First-principles data

Crystal & Space group & Case & Functional & Remark & Volume per atom [Å^3/atom] \\
\hline
scheelite strontium tungsten oxide & - & -2.4% biaxial strain in the (110) plane & PET-OMAD-S (machine-learned potential) & - & 14.0 \\
CsCoBr$_3$ & No. 221 & - & DFT (PBEsol) & not the ground state & 26.9 \\
Zn$_7$S$_5$SeTe & No. 160 & - & Stillinger-Weber (force field) & - & 21.7 \\
In$_2$Sc$_3$Ga$_2$P$_7$ & No. 107 & - & MACE-MPA-0 (machine-learned potential) & - & 19.3 \\
Pt$_2$PdFe$_3$ & No. 156 & - & DFT (r2SCAN) & - & 13.9 \\
ordered Hg$_{0.4}$Zn$_{0.6}$Se$_{0.8}$Te$_{0.2}$ & No. 160 & - & SevenNet-l3i5 (machine-learned potential) & - & 27.6 \\
Nb$_5$W$_4$ & No. 139 & -1.5% biaxial strain in the (001) plane & MACE-MPA-0 (machine-learned potential) & - & 16.9 \\
YHfPt$_6$ & No. 123 & - & MACE-MPA-0 (machine-learned potential) & - & 17.0 \\
ordered Mg$_{0.5}$Zn$_{0.5}$SnP$_2$O$_8$ & No. 12 & +1.5% biaxial strain in the (001) plane & MACE-MPA-0 (machine-learned potential) & - & 12.5 \\
Sc$_3$CoAg$_2$ & No. 65 & -1.2% biaxial strain in the (001) plane & HISS & - & 18.3 \\
ordered Ta$_{0.25}$Nb$_{0.75}$P$_2$ & No. 1 & - & DFT (PBEsol) & - & 15.6 \\
V5W2 & R-3m & - & HISS & - & 13.7 \\